Calculated properties

At the DFT-r2SCAN level, intermetallic V<sub>8</sub>Ni [I4/mmm] shows an electronic DOS in a window of about ±0.2 eV centered on the Fermi energy of 0.975 states/eV per atom. At the vdW-DF-cx level, intermetallic BaAg<sub>2</sub>Pd [Cmcm] (-1.6% (100) biaxial strain) shows an electronic DOS in a window of about ±0.2 eV centered on the Fermi energy of 0.366 states/eV per atom. According to DFT-r2SCAN, intermetallic TiPt<sub>8</sub> [I4/mmm] (-2% [110] uniaxial strain) has an electronic DOS in a window of about ±0.2 eV centered on the Fermi energy of 0.891 states/eV per atom, a strain energy E<sub>s</sub> of 3.511 meV atom⁻¹ and a stress along the uniaxial loading direction (positive for tension) of -3.626 GPa. According to DFT-r2SCAN, intermetallic Pt<sub>3</sub>Cu<sub>4</sub> [R3m] has an electronic DOS in a window of about ±0.2 eV centered on the Fermi energy of 0.450 states/eV per atom.